A C atom (in a molecule with no bond to the surface; bonded to O and Ru; one of 3 alike) of intact adsorbed tricarbonyl(2,3-dimethylbutadiene)ruthenium on non-crystalline Al2O3 carrying 7.2 OH per nm² of surface (coverage 0.90 × 10¹⁴ cm⁻²) was studied in PBEsol ΔSCF on r2SCAN+rVV10 geometries (remark: not checked against measurements; one small patch, and a learned potential made the glass; the surface is metastable, as it has a lower form), where its core-level C 1s binding-energy shift (relative to C bonded to O and Ru in gaseous Ru(dmbd)(CO)3) equals -0.24 eV.